Computed values

1T-platinum diselenide was studied in r2SCAN+D3(BJ), where its density of states within about 0.4 eV of the Fermi energy equals 0.214 states/eV per atom, its GH equals 30.85 GPa, its Young's modulus (Voigt–Reuss–Hill average) equals 75.50 GPa, its single-crystal elastic constant C11 equals 183.0 GPa, its single-crystal elastic constant C12 equals 58.13 GPa and its single-crystal elastic constant C13 equals 29.89 GPa.

Within PBEsol, Zr3AlB [Pm-3m] is found to have a density of states within about 0.4 eV of the Fermi energy of 0.563 states/eV per atom.

Within HSE06, BaPtGaSnGe [Aem2] (1 + 1 superlattice) is found to have a cell volume per atom of 23.4 Å³ per atom.

Within r²SCAN, FeCoRuGe [R-3m] (2 + 2 superlattice) is found to have a density of states within about 0.4 eV of the Fermi energy of 0.297 states/eV per atom, a spin polarization around the Fermi energy of 55.18 %, a GH of 90.85 GPa, a Young's modulus (Voigt–Reuss–Hill average) of 240.1 GPa, a largest atomic spin magnetic moment of 3.183 μB and a Poisson's ratio (Voigt–Reuss–Hill average) of 0.321.